First-principles data

a-GaZnO (Ga:Zn = 1:5), Zn atom (bonded to 4 O; 2.52 Å from the defect) at interstitial H (charge -1; as a hydroxyl; nearest metals Zn at 2.5 Å, Zn at 2.6 Å, Zn at 2.7 Å, Zn at 2.8 Å and Zn at 2.9 Å) | HSE06 on r2SCAN geometries (remark: such values missed their lab check; a learned potential made the glass; metals trap two of the electrons, and in HSE06 such forms are almost never as stable as charge +1; includes a lasting rearrangement of the glass) | C_Q(⁶⁷Zn) 29.0 MHz
amorphous InGaZnO_x (In/Ga/Zn molar ratio 1/1/2), Zn atom (bonded to 4 O; 3.07 Å from the defect) at interstitial H (charge +1; as a hydroxyl; nearest metals Zn at 2.5 Å, Zn at 2.5 Å, In at 2.7 Å, In at 2.7 Å and In at 2.7 Å) | HSE06 on r2SCAN geometries (remark: such values missed their lab check; a learned potential made the glass; includes a lasting rearrangement of the glass) | C_Q(⁶⁷Zn) 45.0 MHz
amorphous InGaZnO_x (In/Ga/Zn molar ratio 5/1/3), Zn atom (bonded to 4 O; 2.59 Å from the defect) at interstitial H (charge +1; as a hydroxyl; nearest metals Zn at 2.4 Å, Ga at 2.4 Å, In at 2.4 Å, In at 2.5 Å and Zn at 2.6 Å) | HSE06 on r2SCAN geometries (remark: such values missed their lab check; a learned potential made the glass) | C_Q(⁶⁷Zn) -19.4 MHz
amorphous InGaZnO_x (In/Ga/Zn molar ratio 1/2/1), Zn atom (bonded to 5 O at 1.88 to 2.36 Å), defect-free quenched configuration #7 | DFT (r2SCAN) (remark: such values missed their lab check; a learned potential made the glass) | C_Q(⁶⁷Zn) -22.1 MHz | asymmetry parameter of the nuclear quadrupole interaction 0.64
amorphous InGaZnO_x (In/Ga/Zn molar ratio 1/3/6), Zn atom (with a share of the trapped electrons; neighbours O at 1.93, 2.04 and 2.06 Å; nearest metal Ga at 2.53 Å; 1.64 Å from the defect) at an O vacancy (charge 0; the missing O was bonded to 1 Ga and 3 Zn; nearest metals Ga at 1.6 Å, Zn at 1.6 Å, Zn at 2.1 Å, Zn at 2.4 Å and Ga at 3.4 Å) | DFT (r2SCAN) (remark: such values missed their lab check; a learned potential made the glass) | C_Q(⁶⁷Zn) 8.9 MHz | asymmetry parameter of the nuclear quadrupole interaction 0.78
amorphous InGaZnO_x (In/Ga/Zn molar ratio 2/1/3), Zn atom (bonded to 4 O at 1.97 to 2.00 Å), defect-free quenched configuration #4 | DFT (r2SCAN) (remark: such values missed their lab check; a learned potential made the glass) | C_Q(⁶⁷Zn) -9.5 MHz | asymmetry parameter of the nuclear quadrupole interaction 0.39
a-InZnO (In:Zn = 1:5), Zn atom (bonded to 3 O and 1 H; to 4 O without the defect; 1.67 Å from the defect) at interstitial H (charge -1; as H on metal; nearest metals Zn at 1.6 Å, Zn at 1.7 Å, Zn at 2.9 Å, Zn at 3.2 Å and Zn at 3.2 Å) | LAK on r2SCAN geometries (remark: such values missed their lab check; a learned potential made the glass; usually not the lowest form at this charge; includes a lasting rearrangement of the glass) | C_Q(⁶⁷Zn) -15.1 MHz
a-GaZnO (Ga:Zn = 1:2), Zn atom (neighbours O at 1.96, 1.99, 2.04 and 2.17 Å; nearest metal Zn at 3.00 Å; 2.27 Å from the defect) at interstitial H (charge +1; as a hydroxyl; nearest metals Zn at 2.3 Å, Zn at 2.5 Å, Ga at 2.6 Å, Zn at 2.8 Å and Zn at 2.9 Å) | HSE06 on r2SCAN geometries (remark: such values missed their lab check; a learned potential made the glass) | C_Q(⁶⁷Zn) 23.5 MHz | asymmetry parameter of the nuclear quadrupole interaction 0.43
amorphous InGaZnO_x (In/Ga/Zn molar ratio 3/1/1), Zn atom (bonded to 4 O; 3.32 Å from the defect) at an O vacancy (charge +2; the missing O was bonded to 2 In and 1 Ga; nearest metals Ga at 2.1 Å, In at 2.2 Å, In at 2.3 Å, In at 3.2 Å and Zn at 3.3 Å) | HSE06 on r2SCAN geometries (remark: such values missed their lab check; a learned potential made the glass; includes a lasting rearrangement of the glass) | C_Q(⁶⁷Zn) 28.0 MHz
a-GaZnO (Ga:Zn = 2:1), Zn atom (bonded to 4 O; 3.73 Å from the defect) at an O vacancy (charge +2; the missing O was bonded to 2 Ga and 1 Zn; nearest metals Zn at 2.6 Å, Zn at 3.0 Å, Ga at 3.1 Å, Ga at 3.2 Å and Ga at 3.6 Å) | DFT (r2SCAN) (remark: such values missed their lab check; a learned potential made the glass) | C_Q(⁶⁷Zn) -17.8 MHz | asymmetry parameter of the nuclear quadrupole interaction 0.71
a-InZnO (In:Zn = 1:2), Zn atom (bonded to 4 O; 3.02 Å from the defect) at an O vacancy (charge +2; the missing O was bonded to 1 In and 3 Zn; nearest metals Zn at 2.5 Å, In at 2.8 Å, Zn at 2.9 Å, Zn at 3.0 Å and Zn at 3.1 Å) | LAK on r2SCAN geometries (remark: such values missed their lab check; a learned potential made the glass) | C_Q(⁶⁷Zn) -23.8 MHz
amorphous Ga-Zn oxide (Ga:Zn = 5:1), Zn atom (bonded to 4 O at 1.90 to 2.09 Å), defect-free, quenched sample 6 | HSE06 on r2SCAN geometries (remark: such values missed their lab check; a learned potential made the glass) | C_Q(⁶⁷Zn) 19.0 MHz
amorphous InGaZnO_x (In/Ga/Zn molar ratio 1/1/4), Zn atom (with a share of the trapped electrons; neighbours O at 1.93, 2.07 and 2.08 Å; nearest metal Zn at 2.59 Å; 1.62 Å from the defect) at an O vacancy (charge 0; the missing O was bonded to 4 Zn; nearest metals Zn at 1.6 Å, Zn at 1.7 Å, Zn at 1.8 Å, Zn at 1.8 Å and Ga at 3.5 Å) | DFT (r2SCAN) (remark: such values missed their lab check; a learned potential made the glass) | C_Q(⁶⁷Zn) -15.4 MHz | asymmetry parameter of the nuclear quadrupole interaction 0.84
amorphous In-Ga-Zn oxide (In:Ga:Zn = 1:3:2), Zn atom (bonded to 5 O; 3.34 Å from the defect) at an O vacancy holding one H (charge +1; as H on metal; the missing O was bonded to 2 Ga and 1 Zn; nearest metals Ga at 1.8 Å, Ga at 1.9 Å, Zn at 2.2 Å, Ga at 2.9 Å and Zn at 3.4 Å) | HSE06 on r2SCAN geometries (remark: such values missed their lab check; a learned potential made the glass) | C_Q(⁶⁷Zn) -16.0 MHz
InGaZnO4 with an amorphous structure, Zn atom (bonded to 4 O; 3.91 Å from the defect) at an O vacancy with one H 3.5 Å away (charge -1; as H on metal; the missing O was bonded to 3 In and 1 Ga; the metals nearest to the vacant site are In at 1.6 Å, In at 1.8 Å, In at 2.2 Å, Zn at 3.5 Å and Ga at 3.6 Å) | HSE06 on r2SCAN geometries (remark: such values missed their lab check; a learned potential made the glass; metals trap two of the electrons, and in HSE06 such forms are almost never as stable as charge +1) | C_Q(⁶⁷Zn) 35.2 MHz
amorphous InGaZnO_x (In/Ga/Zn molar ratio 4/2/3), Zn atom (bonded to 4 O; to 5 O without the defect; 1.92 Å from the defect) at an O vacancy (charge 0; the missing O was bonded to 1 In, 1 Ga and 1 Zn; nearest metals Ga at 1.7 Å, Zn at 1.9 Å, In at 2.4 Å, Zn at 3.0 Å and Zn at 3.5 Å) | HSE06 on r2SCAN geometries (remark: such values missed their lab check; a learned potential made the glass) | C_Q(⁶⁷Zn) 14.1 MHz
a-InZnO (In:Zn = 1:3), Zn atom (bonded to 4 O; 3.96 Å from the defect) at interstitial H (charge +1; as a hydroxyl; nearest metals Zn at 2.4 Å, Zn at 2.5 Å, Zn at 2.7 Å, In at 2.8 Å and Zn at 3.0 Å) | HSE06 on r2SCAN geometries (remark: such values missed their lab check; a learned potential made the glass) | C_Q(⁶⁷Zn) 18.1 MHz
amorphous InGaZnO_x (In/Ga/Zn molar ratio 1/4/1), Zn atom (bonded to 3 O and 1 H; to 4 O without the defect; 1.69 Å from the defect) at interstitial H (charge -1; as H on metal; nearest metals Zn at 1.7 Å, Zn at 1.7 Å, Ga at 2.6 Å, Ga at 3.1 Å and In at 3.3 Å) | DFT (r2SCAN) (remark: such values missed their lab check; a learned potential made the glass; usually not the lowest form at this charge; the sign means little, as η is near 1) | C_Q(⁶⁷Zn) 11.1 MHz | asymmetry parameter of the nuclear quadrupole interaction 0.97
amorphous In-Ga-Zn oxide (In:Ga:Zn = 4:1:1), Zn atom (bonded to 4 O at 1.90 to 2.06 Å), defect-free, quenched sample 5 | DFT (r2SCAN) (remark: such values missed their lab check; a learned potential made the glass) | C_Q(⁶⁷Zn) -22.4 MHz | asymmetry parameter of the nuclear quadrupole interaction 0.55
amorphous InGaZnO_x (In/Ga/Zn molar ratio 5/1/6), Zn atom (bonded to 4 O at 1.94 to 1.99 Å) (the higher in coupling of 2 such), defect-free quenched configuration #7 | HSE06 on r2SCAN geometries (remark: such values missed their lab check; a learned potential made the glass) | C_Q(⁶⁷Zn) 20.7 MHz
a-GaZnO (Ga:Zn = 1:1), Zn atom (neighbours O at 1.95, 1.99, 2.11 and 2.26 Å; nearest metal Ga at 3.04 Å; 3.37 Å from the defect) at an O vacancy (charge +2; the missing O was bonded to 2 Ga and 2 Zn; nearest metals Ga at 1.8 Å, Ga at 2.0 Å, Zn at 2.1 Å, Zn at 2.6 Å and Zn at 3.4 Å) | HSE06 on r2SCAN geometries (remark: such values missed their lab check; a learned potential made the glass; the sign means little, as η is near 1) | C_Q(⁶⁷Zn) -29.7 MHz | asymmetry parameter of the nuclear quadrupole interaction 0.93
amorphous In-Ga-Zn oxide (In:Ga:Zn = 3:1:2), Zn atom (with a share of the trapped electrons; neighbours O at 1.99, 2.03 and 2.07 Å; nearest metal Ga at 2.49 Å; 1.48 Å from the defect) at an O vacancy with one H 3.6 Å away (charge -1; as H on metal; the missing O was bonded to 3 In and 1 Ga; the metals nearest to the vacant site are Zn at 1.5 Å, Ga at 1.6 Å, In at 2.5 Å, Zn at 2.8 Å and Zn at 3.5 Å) | LAK on r2SCAN geometries (remark: such values missed their lab check; a learned potential made the glass; it may ionize in a larger cell; metals trap two of the electrons, and in HSE06 such forms are almost never as stable as charge +1) | C_Q(⁶⁷Zn) -13.4 MHz | asymmetry parameter of the nuclear quadrupole interaction 0.33
a-InZnO (In:Zn = 1:1), Zn atom (bonded to 4 O at 1.87 to 2.08 Å), defect-free quenched configuration #5 | HSE06 on r2SCAN geometries (remark: such values missed their lab check; a learned potential made the glass) | C_Q(⁶⁷Zn) -32.5 MHz
a-InZnO (In:Zn = 2:1), Zn atom (bonded to 4 O; 3.20 Å from the defect) at interstitial H (charge +1; as a hydroxyl; nearest metals In at 2.6 Å, Zn at 2.6 Å, In at 2.7 Å, In at 2.7 Å and In at 3.0 Å) | DFT (r2SCAN) (remark: such values missed their lab check; a learned potential made the glass; includes a lasting rearrangement of the glass) | C_Q(⁶⁷Zn) 18.9 MHz | asymmetry parameter of the nuclear quadrupole interaction 0.81